First-principles data

compound & case & theory & remark & adsorption energy before reaction (negative if bound) [eV] & reaction energy ΔE, separated reactants → product [eV] \\
\hline
otherwise H-covered Si(001)-2×1 & reaction SiH2Cl2(g) → SiH2Cl* + Cl* (dissociative adsorption) at the two atoms of one dimer (bare Si and bare Si), 2.36 nm² cell & rev-vdW-DF2//r2SCAN+rVV10 & not checked against measurements & -0.40 & -2.25 \\